## Nb6W5Fe (Immm)
DFT (r2SCAN) results
plasma frequency ωp: 4.89 eV
square root of the mean-square Fermi velocity: 5.30 ×10⁵ m/s
ρ0λ product: 11.9 ×10⁻¹⁶ Ω m²
lowest plasma frequency ωp: 4.46 eV
largest principal plasma frequency: 5.51 eV
resistivity–mean free path product along the best axis: 9.78 ×10⁻¹⁶ Ω m²

## AgMnCr4S8 (F-43m)
DFT (r2SCAN) results
Ag 4d partial density of states at the Fermi level per eV per Ag atom: 0.28
Mn 3d partial density of states at the Fermi level per eV per Mn atom: 0.24
Cr 3d partial density of states at the Fermi level per eV per Cr atom: 0.29
S 3p partial density of states at the Fermi level per eV per S atom: 0.37

## HfPd6Al5 (Immm)
DFT (r2SCAN) results
shortest Pd–Al bond length: 2.65 Å
shortest Hf–Pd bond length: 2.74 Å

## LiBaPmSe3 (P21/m)
r2SCAN+rVV10 results
avg. Bader vol. (Li): 3.5 Å^3
avg. Bader vol. (Ba): 27.8 Å^3
avg. Bader vol. (Pm): 19.3 Å^3
avg. Bader vol. (Se): 39.3 Å^3